Simulation summary

| crystal | case | method | VBM depth below vacuum [eV] |
|---|---|---|---|
| Bi2S3 | two-dimensional crystal, bilayer, 0° twist, S over deeper-lying S | PBE+D3(BJ) | 6.05 |